First-principles data

| Compound | Space group | Theory | Compression modulus [GPa] |
|---|---|---|---|
| V2TiBaO8 | C2/m | GGA-PBEsol | 54 |
| MgAs2O6 | P-31m | GGA-PBEsol | 143 |